DFT results

orthorhombic ZnSnN2 [Pna2_1]
functional: HSE06
calculated band gap: 1.4 eV

CdGaSbS [R3m]
functional: HSE06
calculated band gap: 0.9 eV